Relaxed structures from a DFT study of interstitial Co at the 90° Shockley partial in Ge (Fd-3m)

They can include metastable forms and reference structures, such as a clean host or a free molecule. Learned potentials proposed many of the starting structures, and made any amorphous part.

The defect in the dipole's cell (CoGe576, charge -1), relaxed in r2SCAN:
577
Lattice="19.6782 -19.7375 0.0104 21.9969 19.7375 -0.0297 0 0 16.0607" pbc="T T T"
Ge 20.508 -16.857 0.02
Ge 22.788 -16.02 0.015
Ge 15.755 -13.562 0.008
Ge 22.697 -13.562 0.009
Ge 18.066 -12.73 0.015
Ge 24.974 -12.697 0.006
Ge 11.004 -10.298 0.015
Ge 18.028 -10.265 0.01
Ge 24.944 -10.257 0.002
Ge 20.348 -9.446 0.008
Ge 20.377 -6.985 0.007
Ge 15.731 -6.161 0.001
Ge 22.7 -6.161 0.002
Ge 29.561 -6.212 0.013
Ge 8.613 -6.144 0.008
Ge 29.578 -3.776 0.016
Ge 36.32 -3.778 -0.003
Ge 15.833 -3.691 0.002
Ge 22.804 -3.7 0.002
Ge 3.831 -2.878 0.021
Ge 18.205 -2.879 0
Ge 25.134 -2.878 -0.009
Ge 18.52 -0.427 0.008
Ge 1.136 0.414 0.033
Ge 35.585 2.829 0.025
Ge 7.676 2.918 -0.005
Ge 21.148 2.87 0
Ge 14.358 3.021 0.016
Ge 30.594 3.586 0.043
Ge 23.494 3.699 -0.002
Ge 37.865 3.714 -0.011
Ge 16.66 3.767 0.002
Ge 30.647 6.087 0.013
Ge 16.721 6.203 0.004
Ge 23.609 6.161 -0.003
Ge 32.998 6.933 -0.013
Ge 19.026 7.009 -0.003
Ge 25.951 6.971 0
Ge 25.983 9.441 -0.003
Ge 12.16 9.461 -0.016
Ge 19.047 9.457 0
Ge 14.459 10.26 0.02
Ge 21.353 10.278 -0.01
Ge 28.316 10.258 0.009
Ge 21.318 12.733 -0.012
Ge 28.29 12.737 -0.005
Ge 16.719 13.522 -0.012
Ge 23.621 13.563 -0.012
Ge 23.525 16.024 -0.013
Ge 18.906 16.819 -0.009
Ge 31.875 -3.018 0.129
Ge 3.5 -0.414 0.083
Ge 7.953 0.449 0.072
Ge 14.435 12.692 0.051
Ge 13.924 0.643 0.274
Ge 32.384 -0.673 0.589
Ge 11.605 0.65 1.305
Ge 34.63 -0.651 1.647
Ge 11.044 3.003 1.841
Ge 12.198 -6.085 1.942
Ge 12.233 -3.579 1.874
Ge 24.337 0.404 1.934
Co 35.156 1.545 1.948
Ge 8.718 7.069 1.937
Ge 17.044 -16.856 2.032
Ge 19.339 -16.02 2.029
Ge 19.242 -13.56 2.02
Ge 26.127 -13.527 1.999
Ge 14.521 -12.81 2.018
Ge 21.541 -12.733 2.015
Ge 14.498 -10.31 2.009
Ge 21.505 -10.275 2.012
Ge 28.378 -10.247 1.981
Ge 16.839 -9.468 2.02
Ge 30.692 -9.492 2
Ge 9.839 -9.437 2.026
Ge 23.807 -9.44 2.011
Ge 30.684 -7.074 2.005
Ge 16.874 -6.987 2.021
Ge 23.832 -6.989 2.01
Ge 9.843 -6.928 2.011
Ge 19.219 -6.171 2.017
Ge 26.141 -6.172 2.001
Ge 5.035 -3.689 2.035
Ge 19.325 -3.703 2.019
Ge 26.23 -3.719 2.003
Ge 35.209 -2.981 2.02
Ge 21.674 -2.876 2.007
Ge 28.539 -2.917 2.036
Ge 7.356 -2.826 2.043
Ge 14.677 -2.817 1.986
Ge 28.788 -0.454 1.956
Ge 21.964 -0.421 1.988
Ge 17.49 0.424 2.037
Ge 39.379 0.418 1.995
Ge 4.268 2.886 2.016
Ge 17.717 2.881 2.014
Ge 24.649 2.857 1.994
Ge 27.041 3.641 1.992
Ge 20.038 3.706 2.009
Ge 6.512 3.768 1.981
Ge 13.273 3.9 1.997
Ge 34.172 6.03 1.977
Ge 27.126 6.124 1.996
Ge 20.145 6.164 2.005
Ge 13.3 6.305 2.009
Ge 29.489 6.919 2.038
Ge 15.609 7.038 2.012
Ge 22.466 6.993 2.003
Ge 29.508 9.424 2.015
Ge 15.612 9.465 2.023
Ge 22.5 9.454 2.003
Ge 17.904 10.285 2.008
Ge 24.822 10.278 2.002
Ge 17.866 12.729 2.006
Ge 24.796 12.746 2
Ge 20.16 13.544 2
Ge 27.116 13.579 2.003
Ge 20.063 15.989 1.994
Ge 22.335 16.847 1.994
Ge 22.023 19.311 2.002
Ge 32.971 -6.271 2.093
Ge 32.948 -3.847 2.144
Ge 15.177 -0.385 2.083
Ge 4.674 0.434 2.09
Ge 31.615 2.767 2.149
Ge 34.015 3.546 2.108
Ge 7.087 -0.355 2.197
Ge 31.082 0.345 2.384
Ge 11.741 -0.357 3.608
Ge 35.876 0.381 3.846
Ge 11.13 -2.765 3.909
Ge 27.65 0.373 3.939
Ge 9.889 3.856 3.862
Ge 9.875 6.279 3.921
Ge 20.52 -16.851 4.034
Ge 22.796 -16.01 4.034
Ge 15.754 -13.566 4.026
Ge 22.695 -13.559 4.024
Ge 18.066 -12.735 4.024
Ge 24.981 -12.727 4.017
Ge 11.004 -10.313 4.025
Ge 18.031 -10.274 4.022
Ge 24.941 -10.284 4.014
Ge 20.349 -9.453 4.019
Ge 27.233 -9.465 3.997
Ge 13.333 -9.435 4.008
Ge 20.379 -6.994 4.018
Ge 27.235 -7.038 4.007
Ge 13.35 -6.929 3.984
Ge 29.544 -6.304 4.009
Ge 22.697 -6.164 4.016
Ge 8.683 -6.057 4.031
Ge 15.712 -6.133 4.026
Ge 29.57 -3.9 4.02
Ge 15.787 -3.65 4.033
Ge 22.798 -3.709 4.012
Ge 36.337 -3.75 4.047
Ge 8.67 -3.535 4.023
Ge 3.802 -2.888 4.033
Ge 18.181 -2.864 4.028
Ge 25.118 -2.887 4.006
Ge 38.232 -0.459 3.957
Ge 3.48 -0.423 4.039
Ge 25.34 -0.431 3.985
Ge 1.155 0.423 4.014
Ge 20.87 0.416 4.032
Ge 35.538 2.845 4.014
Ge 14.294 2.909 3.98
Ge 21.16 2.871 4.014
Ge 7.625 3.016 4.015
Ge 16.605 3.713 4.017
Ge 23.508 3.697 4.003
Ge 37.831 3.713 4.003
Ge 16.699 6.167 4.018
Ge 23.62 6.164 4.005
Ge 33.005 6.909 3.999
Ge 19.008 6.986 4.012
Ge 25.965 6.978 4.001
Ge 12.162 7.075 4.013
Ge 19.037 9.438 4.01
Ge 12.155 9.494 4.019
Ge 26.002 9.458 4.004
Ge 14.467 10.253 4.037
Ge 21.342 10.266 4.013
Ge 28.341 10.293 4.013
Ge 21.309 12.722 4.011
Ge 28.338 12.79 4.005
Ge 16.72 13.541 4.019
Ge 23.61 13.553 4.006
Ge 23.505 16.011 4.002
Ge 18.922 16.832 4.001
Ge 18.498 -0.411 4.085
Ge 14.035 0.446 4.062
Ge 28.119 2.807 4.055
Ge 30.641 6.073 4.079
Ge 14.451 12.676 4.068
Ge 31.8 -3.003 4.17
Ge 30.543 3.571 4.177
Ge 8.053 0.627 4.301
Ge 31.245 -0.649 4.691
Ge 10.362 0.641 5.343
Ge 28.925 -0.644 5.74
Ge 34.919 -0.411 5.921
Ge 10.925 2.983 5.87
Ge 17.033 -16.862 6.037
Ge 19.333 -16.03 6.045
Ge 19.231 -13.569 6.037
Ge 26.127 -13.509 6.039
Ge 14.554 -12.744 6.026
Ge 21.533 -12.742 6.034
Ge 14.526 -10.266 6.015
Ge 21.495 -10.284 6.03
Ge 28.388 -10.256 5.999
Ge 23.798 -9.457 6.022
Ge 30.687 -9.456 6.035
Ge 9.838 -9.448 6.035
Ge 16.86 -9.448 6.026
Ge 16.89 -6.979 6.023
Ge 23.818 -7.009 6.023
Ge 30.684 -7.034 6.04
Ge 9.843 -6.942 6.033
Ge 19.231 -6.168 6.024
Ge 26.123 -6.203 6.015
Ge 12.192 -6.094 6.009
Ge 26.183 -3.767 6.017
Ge 5.017 -3.711 6.03
Ge 19.339 -3.706 6.023
Ge 12.22 -3.59 5.984
Ge 28.486 -3.02 6.002
Ge 21.685 -2.875 6.022
Ge 35.178 -2.889 6.029
Ge 7.318 -2.823 6.02
Ge 21.978 -0.422 6.034
Ge 24.31 0.421 6.013
Ge 39.379 0.412 5.957
Ge 4.275 2.9 6.03
Ge 17.703 2.874 6.027
Ge 24.615 2.874 6.03
Ge 13.234 3.745 5.997
Ge 20.034 3.698 6.019
Ge 26.98 3.685 6.035
Ge 34.314 3.655 6.02
Ge 6.524 3.793 6.043
Ge 34.23 6.132 6.008
Ge 13.269 6.191 6.004
Ge 20.142 6.16 6.019
Ge 27.107 6.154 6.022
Ge 8.735 7.049 5.956
Ge 15.575 6.994 6.026
Ge 22.468 6.981 6.016
Ge 15.595 9.434 6.041
Ge 22.5 9.443 6.017
Ge 29.497 9.449 6.03
Ge 17.895 10.254 6.018
Ge 24.822 10.264 6.014
Ge 17.868 12.698 6.013
Ge 24.79 12.732 6.011
Ge 20.153 13.55 6.017
Ge 27.108 13.56 6.012
Ge 20.064 16.004 6.016
Ge 22.343 16.852 6.012
Ge 22.058 19.321 5.995
Ge 32.983 -6.256 6.081
Ge 32.965 -3.833 6.129
Ge 14.632 -2.816 6.067
Ge 6.806 -0.384 6.13
Ge 4.504 0.432 6.071
Ge 17.319 0.429 6.095
Ge 31.98 2.803 6.129
Ge 29.464 6.961 6.052
Ge 14.893 -0.347 6.202
Ge 32.626 0.396 6.4
Ge 10.231 -0.39 7.62
Ge 27.943 0.343 7.84
Ge 10.851 -2.803 7.915
Ge 36.044 0.38 7.927
Ge 9.894 3.844 7.911
Ge 22.794 -16.017 8.048
Ge 15.736 -13.569 8.042
Ge 22.7 -13.559 8.041
Ge 18.055 -12.739 8.044
Ge 24.978 -12.692 8.038
Ge 11.008 -10.3 8.046
Ge 18.022 -10.272 8.04
Ge 24.951 -10.249 8.033
Ge 13.345 -9.456 8.025
Ge 20.344 -9.451 8.038
Ge 27.252 -9.431 8.007
Ge 13.376 -6.968 8.001
Ge 20.375 -6.988 8.037
Ge 27.272 -6.991 8.022
Ge 15.73 -6.16 8.032
Ge 22.699 -6.163 8.032
Ge 29.579 -6.189 8.043
Ge 8.613 -6.145 8.039
Ge 36.323 -3.786 8.01
Ge 8.529 -3.669 8.028
Ge 15.832 -3.69 8.033
Ge 22.804 -3.701 8.033
Ge 29.614 -3.744 8.049
Ge 18.203 -2.879 8.031
Ge 25.136 -2.877 8.022
Ge 18.518 -0.427 8.04
Ge 25.517 -0.432 7.953
Ge 38.35 -0.432 7.991
Ge 20.851 0.417 8.02
Ge 28.206 2.811 7.986
Ge 35.522 2.815 8.04
Ge 7.679 2.919 8.024
Ge 21.142 2.871 8.035
Ge 14.357 3.02 8.045
Ge 23.487 3.7 8.037
Ge 37.828 3.7 8.027
Ge 16.659 3.767 8.032
Ge 30.652 6.088 8.042
Ge 16.721 6.203 8.034
Ge 23.608 6.161 8.03
Ge 9.869 6.265 7.964
Ge 33.004 6.932 8.016
Ge 12.166 7.04 8.007
Ge 19.025 7.01 8.027
Ge 25.951 6.973 8.032
Ge 25.982 9.443 8.029
Ge 12.162 9.461 8.014
Ge 19.046 9.458 8.029
Ge 14.46 10.26 8.049
Ge 21.352 10.279 8.024
Ge 28.316 10.259 8.04
Ge 21.316 12.735 8.024
Ge 28.29 12.737 8.026
Ge 16.722 13.516 8.013
Ge 23.621 13.564 8.021
Ge 23.524 16.024 8.021
Ge 18.899 16.837 8.016
Ge 20.516 -16.854 8.052
Ge 3.831 -2.878 8.054
Ge 3.505 -0.413 8.12
Ge 1.143 0.416 8.073
Ge 7.954 0.45 8.102
Ge 30.624 3.584 8.071
Ge 14.436 12.692 8.08
Ge 31.925 -2.98 8.17
Ge 13.924 0.642 8.304
Ge 32.495 -0.637 8.684
Ge 11.605 0.65 9.335
Ge 34.796 -0.626 9.756
Ge 12.233 -3.578 9.904
Ge 11.045 3.002 9.871
Ge 26.129 -13.526 10.029
Ge 21.539 -12.733 10.046
Ge 14.502 -10.303 10.041
Ge 21.504 -10.275 10.042
Ge 28.38 -10.247 10.011
Ge 30.692 -9.492 10.029
Ge 23.807 -9.438 10.041
Ge 30.685 -7.074 10.035
Ge 23.835 -6.987 10.039
Ge 9.844 -6.928 10.042
Ge 19.219 -6.171 10.047
Ge 26.145 -6.168 10.03
Ge 12.197 -6.084 9.973
Ge 19.325 -3.703 10.049
Ge 26.238 -3.714 10.031
Ge 35.223 -3.015 10.041
Ge 21.673 -2.875 10.037
Ge 14.676 -2.817 10.017
Ge 21.966 -0.421 10.019
Ge 28.804 -0.446 9.978
Ge 24.339 0.405 9.965
Ge 39.367 0.417 10.029
Ge 4.276 2.887 10.046
Ge 17.713 2.882 10.045
Ge 24.656 2.858 10.024
Ge 34.181 3.527 10.047
Ge 27.053 3.642 10.022
Ge 20.032 3.707 10.042
Ge 6.518 3.77 10.01
Ge 13.273 3.899 10.027
Ge 34.16 6.048 10.023
Ge 27.13 6.125 10.027
Ge 20.143 6.165 10.036
Ge 13.3 6.305 10.039
Ge 15.61 7.037 10.042
Ge 22.464 6.993 10.035
Ge 8.72 7.069 9.967
Ge 29.508 9.424 10.045
Ge 22.499 9.454 10.035
Ge 17.904 10.285 10.037
Ge 24.821 10.279 10.033
Ge 17.864 12.729 10.036
Ge 24.796 12.746 10.032
Ge 20.153 13.557 10.032
Ge 27.117 13.579 10.034
Ge 20.049 16.008 10.027
Ge 22.33 16.847 10.026
Ge 22.019 19.311 10.038
Ge 17.047 -16.855 10.056
Ge 19.343 -16.018 10.058
Ge 19.236 -13.559 10.05
Ge 14.507 -12.801 10.05
Ge 16.84 -9.466 10.05
Ge 9.84 -9.439 10.056
Ge 16.874 -6.986 10.051
Ge 32.972 -6.278 10.125
Ge 5.035 -3.689 10.066
Ge 28.551 -2.91 10.065
Ge 7.357 -2.826 10.073
Ge 15.176 -0.385 10.114
Ge 4.68 0.435 10.123
Ge 17.489 0.424 10.068
Ge 31.715 2.765 10.148
Ge 29.494 6.919 10.067
Ge 15.612 9.465 10.052
Ge 32.958 -3.855 10.18
Ge 7.091 -0.354 10.228
Ge 31.101 0.353 10.413
Ge 11.742 -0.357 11.638
Ge 11.13 -2.765 11.94
Ge 35.748 0.352 11.876
Ge 9.89 3.855 11.893
Ge 24.981 -12.727 12.046
Ge 24.941 -10.283 12.044
Ge 20.343 -9.461 12.049
Ge 27.233 -9.465 12.026
Ge 13.336 -9.432 12.039
Ge 20.376 -6.999 12.048
Ge 27.235 -7.037 12.036
Ge 13.351 -6.926 12.015
Ge 29.545 -6.306 12.038
Ge 22.695 -6.167 12.045
Ge 29.573 -3.901 12.05
Ge 22.798 -3.71 12.039
Ge 25.119 -2.885 12.032
Ge 25.351 -0.428 12.012
Ge 38.17 -0.434 11.981
Ge 1.153 0.423 12.045
Ge 27.667 0.379 11.964
Ge 35.484 2.823 12.04
Ge 14.293 2.909 12.012
Ge 21.16 2.871 12.042
Ge 7.626 3.016 12.046
Ge 16.603 3.714 12.048
Ge 23.509 3.696 12.03
Ge 37.811 3.678 12.028
Ge 16.698 6.167 12.049
Ge 23.621 6.163 12.034
Ge 9.876 6.278 11.95
Ge 33.004 6.92 12.044
Ge 19.007 6.987 12.042
Ge 25.966 6.977 12.03
Ge 12.162 7.074 12.043
Ge 19.035 9.439 12.041
Ge 12.154 9.492 12.049
Ge 26.002 9.458 12.033
Ge 21.34 10.269 12.041
Ge 28.341 10.293 12.043
Ge 21.306 12.725 12.038
Ge 28.339 12.79 12.035
Ge 23.608 13.553 12.036
Ge 23.503 16.011 12.032
Ge 18.897 16.851 12.034
Ge 20.526 -16.851 12.06
Ge 22.801 -16.01 12.06
Ge 15.729 -13.59 12.054
Ge 22.695 -13.559 12.053
Ge 18.049 -12.753 12.056
Ge 11.007 -10.307 12.059
Ge 18.022 -10.286 12.052
Ge 8.683 -6.055 12.06
Ge 15.713 -6.132 12.057
Ge 36.327 -3.765 12.083
Ge 15.787 -3.65 12.064
Ge 8.671 -3.534 12.053
Ge 3.801 -2.888 12.062
Ge 18.181 -2.864 12.058
Ge 3.48 -0.423 12.068
Ge 18.498 -0.411 12.115
Ge 14.035 0.447 12.093
Ge 20.87 0.416 12.061
Ge 28.164 2.812 12.07
Ge 30.647 6.079 12.109
Ge 14.467 10.247 12.068
Ge 14.449 12.668 12.1
Ge 16.718 13.53 12.055
Ge 31.803 -3.005 12.201
Ge 30.612 3.574 12.187
Ge 8.056 0.627 12.331
Ge 31.244 -0.648 12.71
Ge 10.364 0.641 13.374
Ge 28.927 -0.648 13.771
Ge 10.925 2.983 13.902
Ge 14.527 -10.267 14.045
Ge 28.385 -10.259 14.029
Ge 26.12 -6.205 14.044
Ge 12.192 -6.093 14.04
Ge 26.177 -3.768 14.044
Ge 12.22 -3.589 14.015
Ge 28.479 -3.025 14.028
Ge 21.687 -2.875 14.05
Ge 7.319 -2.823 14.049
Ge 34.897 -0.434 14.019
Ge 24.315 0.42 14.04
Ge 39.348 0.406 13.992
Ge 24.626 2.873 14.048
Ge 13.233 3.745 14.028
Ge 20.034 3.698 14.048
Ge 26.997 3.683 14.049
Ge 34.231 6.132 14.049
Ge 13.269 6.191 14.035
Ge 20.142 6.16 14.048
Ge 27.109 6.153 14.05
Ge 8.734 7.046 13.985
Ge 22.468 6.981 14.044
Ge 22.5 9.443 14.044
Ge 24.822 10.264 14.043
Ge 17.866 12.698 14.049
Ge 24.79 12.731 14.04
Ge 20.15 13.553 14.042
Ge 27.109 13.56 14.041
Ge 20.059 16.009 14.04
Ge 22.34 16.852 14.04
Ge 22.039 19.32 14.016
Ge 17.038 -16.864 14.063
Ge 19.336 -16.032 14.063
Ge 19.23 -13.57 14.066
Ge 26.125 -13.511 14.068
Ge 14.555 -12.746 14.062
Ge 21.532 -12.743 14.063
Ge 21.493 -10.285 14.06
Ge 23.796 -9.458 14.051
Ge 30.685 -9.461 14.064
Ge 9.837 -9.444 14.067
Ge 16.86 -9.449 14.057
Ge 16.89 -6.98 14.052
Ge 23.815 -7.01 14.053
Ge 30.679 -7.041 14.071
Ge 9.843 -6.939 14.063
Ge 32.978 -6.265 14.111
Ge 19.232 -6.168 14.054
Ge 5.017 -3.711 14.058
Ge 19.34 -3.706 14.052
Ge 35.168 -2.904 14.072
Ge 14.632 -2.815 14.098
Ge 21.982 -0.423 14.061
Ge 4.505 0.431 14.099
Ge 17.319 0.429 14.125
Ge 4.274 2.899 14.06
Ge 17.703 2.874 14.057
Ge 34.325 3.656 14.107
Ge 6.523 3.792 14.073
Ge 15.575 6.993 14.057
Ge 29.464 6.961 14.081
Ge 15.594 9.433 14.073
Ge 29.498 9.449 14.059
Ge 17.895 10.254 14.05
Ge 32.954 -3.845 14.164
Ge 6.807 -0.384 14.159
Ge 14.893 -0.347 14.232
Ge 31.987 2.81 14.186
Ge 32.6 0.398 14.427
Ge 10.231 -0.39 15.651
Ge 10.851 -2.803 15.946
Ge 27.94 0.339 15.873
Ge 9.891 3.843 15.942
Ge 27.244 -9.442 16.037
Ge 13.377 -6.969 16.031
Ge 38.35 -0.461 16.036
Ge 25.517 -0.434 15.983
Ge 20.854 0.417 16.048
Ge 36.076 0.389 15.973
Ge 28.19 2.808 16.014
Ge 9.867 6.265 15.995
Ge 12.165 7.04 16.038
Ge 13.343 -9.459 16.054
Ge 27.258 -7.006 16.052
Ge 8.528 -3.668 16.058
